Computed values

[MS2] ZnGeN2 (R3m) (remark: doubtful: it includes the strain energy of another functional's geometry): formation enthalpy = 0.00 eV per atom
[r²SCAN+D3(BJ)] TiZrHfSSe₅ (P1, #1): formation enthalpy = -1.51 eV per atom
[vdW-DF-C09] YLu3S8 (P1) (remark: doubtful: it includes the strain energy of another functional's geometry): formation enthalpy = -2.06 eV per atom
[mBEEF] ScAsO₄ (I4₁/a, #88): formation enthalpy = -2.50 eV per atom
[MACE-MPA-0+D3(BJ) (machine-learned potential)] BaAs₂B₂O₇ (R32, #155): formation enthalpy = -2.26 eV per atom
[PBEsol] Zn₃SSe₂ (I4̄m2, #119): formation enthalpy = -0.71 eV per atom
[PBEsol] Ag₂Ba₂AsP (P6̄m2, #187): formation enthalpy = -0.79 eV per atom
[optB88-vdW] Si5C (Imm2) (remark: doubtful: it includes the strain energy of another functional's geometry): formation enthalpy = 0.12 eV per atom
[PBEsol] Hf2TiGeO8 (C222): formation enthalpy = -2.92 eV per atom
[AM05+SOC] WRhAl (P3112) (remark: doubtful: it includes the strain energy of another functional's geometry): formation enthalpy = -0.22 eV per atom
[r²SCAN+rVV10+SOC] Be₄ZnSe₂Te₃ (I4̄m2, #119): formation enthalpy = -0.60 eV per atom
[AM05] ordered Ga₀.₂Al₀.₈As (I4̄, #82): formation enthalpy = -0.38 eV per atom
[rVV10] TaN2F4 (P-1) (remark: doubtful: the cell's symmetry or starting geometry may have kept it from a lower structure): formation enthalpy = -2.10 eV per atom
[MACE-MPA-0 (machine-learned potential)] Al₅Ag (P4/mmm, #123): formation enthalpy = -0.01 eV per atom
[r²SCAN+rVV10] InZnAuSc (F4̄3m, #216): formation enthalpy = -0.52 eV per atom
[r²SCAN-L] PtHfS₃Te (P3m1, #156) (remark: doubtful: it includes the strain energy of another functional's geometry): formation enthalpy = -0.86 eV per atom
[r²SCAN] Ni₃Ti₂ZrSi₃ (P3m1, #156): formation enthalpy = -0.83 eV per atom
[PET-MAD-S 1.6 (machine-learned potential)] MoTa₄C₄ (I4/m, #87): formation enthalpy = -0.63 eV per atom
[PET-OMat-S (machine-learned potential)] AlInZn₃ (P6₃mc, #186): formation enthalpy = 0.08 eV per atom
[r²SCAN] SnZn₂Te₄ (I4̄, #82): formation enthalpy = -0.39 eV per atom
[LDA] BiCaNa (F4̄3m, #216): formation enthalpy = -0.71 eV per atom
[r²SCAN] Zn₄Mg₄S₅Se₃ (R3m, #160): formation enthalpy = -1.23 eV per atom
[HSE06] VMoS₄ (P6̄m2, #187) (remark: doubtful: it includes the strain energy of another functional's geometry): formation enthalpy = -0.99 eV per atom
[HSE06] CsPN₂ (Fd3̄m, #227): formation enthalpy = -0.38 eV per atom